Computed values

When Rh1 Sc6 Se2 in P6̄2m is calculated with r2SCAN meta-GGA, the number of electrons in occupied 3d states per Sc atom is 1.9, the occupied Sc 3d band center relative to the Fermi level is -1.63 eV, the number of electrons in occupied 4d states per Rh atom is 8.4, the occupied Rh 4d band center relative to the Fermi level is -3.16 eV, the number of electrons in occupied 4p states per Se atom is 4.7 and the occupied Se 4p band center relative to the Fermi level is -5.08 eV.
We ran r2SCAN+U on Cr1 F1 O1 in P2₁/c and found that its number of electrons in occupied 3d states per Cr atom is 4.0, its occupied Cr 3d band center relative to the valence band maximum is -2.70 eV, its number of electrons in occupied 2p states per O atom is 5.0, its occupied O 2p band center relative to the valence band maximum is -3.62 eV, its number of electrons in occupied 2p states per F atom is 5.6 and its occupied F 2p band center relative to the valence band maximum is -6.09 eV.
When Cr1 Cu1 Mn1 Se4 in Imma is calculated with r2SCAN meta-GGA, the number of electrons in occupied 4p states per Se atom is 4.7 and the occupied Se 4p band center relative to the Fermi level is -3.32 eV.
When C₂H₅Li₂NO₆S in Pna2₁ is calculated with r2SCAN+rVV10, the number of electrons in occupied 1s states per H atom is 0.5, the occupied H 1s band center relative to the valence band maximum is -5.82 eV, the number of electrons in occupied 3p states per S atom is 1.2 and the occupied S 3p band center relative to the valence band maximum is -6.13 eV.
When BaV(PO4)2 in P-1 is calculated with r2SCAN+U, the number of electrons in occupied 2p states per O atom is 5.0 and the occupied O 2p band center relative to the valence band maximum is -3.70 eV.
We ran r2SCAN+rVV10 on Ce2 In1 K2 S6 in C2/m and found that its number of electrons in occupied 3p states per K atom is 6.0, its occupied K 3p band center relative to the Fermi level is -13.79 eV, its number of electrons in occupied 5d states per Ce atom is 1.9, its number of electrons in occupied 4f states per Ce atom is 1.1, its occupied Ce 4f band center relative to the Fermi level is -0.91 eV and its number of electrons in occupied 5s states per In atom is 0.9.
We ran r2SCAN meta-GGA on Al2 Au4 Sr1 Zn1 in R3̄m and found that its number of electrons in occupied 5d states per Au atom is 9.7, its occupied Au 5d band center relative to the Fermi level is -5.23 eV, its number of electrons in occupied 3d states per Zn atom is 10, its occupied Zn 3d band center relative to the Fermi level is -8.08 eV, its number of electrons in occupied 3p states per Al atom is 2.7 and its occupied Al 3p band center relative to the Fermi level is -3.68 eV.
We ran r2SCAN meta-GGA on Au1 Ni2 Sb2 Sn2 in R3̄m and found that its number of electrons in occupied 3d states per Ni atom is 8.9, its occupied Ni 3d band center relative to the Fermi level is -2.21 eV, its number of electrons in occupied 5d states per Au atom is 9.6, its occupied Au 5d band center relative to the Fermi level is -5.28 eV, its number of electrons in occupied 5s states per Sn atom is 1.6 and its occupied Sn 5s band center relative to the Fermi level is -7.31 eV.
When H6 Na3 Rh1 in Pnma is calculated with r2SCAN meta-GGA, the number of electrons in occupied 4d states per Rh atom is 8.4, the occupied Rh 4d band center relative to the valence band maximum is -0.92 eV, the number of electrons in occupied 1s states per H atom is 1.3 and the occupied H 1s band center relative to the valence band maximum is -1.89 eV.
We ran r2SCAN meta-GGA on Cr2 Na2 O7 in P1̄ and found that its number of electrons in occupied 3d states per Cr atom is 3.9, its occupied Cr 3d band center relative to the valence band maximum is -3.53 eV, its number of electrons in occupied 2p states per O atom is 4.7 and its occupied O 2p band center relative to the valence band maximum is -2.00 eV.
When Ag1 Ba5 In4 in P4/mmm is calculated with r2SCAN meta-GGA, the number of electrons in occupied 5p states per Ba atom is 6.0, the occupied Ba 5p band center relative to the Fermi level is -14.12 eV, the number of electrons in occupied 4d states per Ag atom is 9.9, the occupied Ag 4d band center relative to the Fermi level is -4.70 eV, the number of electrons in occupied 5s states per In atom is 1.7 and the occupied In 5s band center relative to the Fermi level is -5.01 eV.
We ran r2SCAN meta-GGA on Al7 Au1 La2 in P4̄m2 and found that its number of electrons in occupied 5d states per La atom is 2.3, its occupied La 5d band center relative to the Fermi level is -2.47 eV, its number of electrons in occupied 4f states per La atom is 0.2, its occupied La 4f band center relative to the Fermi level is -1.69 eV, its number of electrons in occupied 5d states per Au atom is 9.5 and its occupied Au 5d band center relative to the Fermi level is -5.61 eV.
When C12H11CdCl2N5O3 in P-1 is calculated with r2SCAN+rVV10, the number of electrons in occupied 4d states per Cd atom is 10, the occupied Cd 4d band center relative to the valence band maximum is -6.86 eV, the number of electrons in occupied 2p states per C atom is 2.7, the occupied C 2p band center relative to the valence band maximum is -5.13 eV, the number of electrons in occupied 2p states per O atom is 4.5 and the occupied O 2p band center relative to the valence band maximum is -3.30 eV.
We ran r2SCAN+rVV10 on Fr1 Se2 Ti1 in C2/c and found that its number of electrons in occupied 3d states per Ti atom is 2.7, its occupied Ti 3d band center relative to the valence band maximum is -2.03 eV, its number of electrons in occupied 4p states per Se atom is 4.8 and its occupied Se 4p band center relative to the valence band maximum is -2.73 eV.
When C8H16N2O2S2 in P21/c is calculated with r2SCAN+rVV10, the number of electrons in occupied 2p states per N atom is 3.4, the occupied N 2p band center relative to the valence band maximum is -6.04 eV, the number of electrons in occupied 3p states per S atom is 4.4 and the occupied S 3p band center relative to the valence band maximum is -1.44 eV.
When P2 Rh1 Se3 Y6 in C2/m is calculated with r2SCAN meta-GGA, the number of electrons in occupied 4d states per Y atom is 2.0, the number of electrons in occupied 4d states per Rh atom is 8.5, the occupied Rh 4d band center relative to the Fermi level is -2.55 eV, the number of electrons in occupied 3p states per P atom is 4.0, the occupied P 3p band center relative to the Fermi level is -3.26 eV and the number of electrons in occupied 4p states per Se atom is 4.7.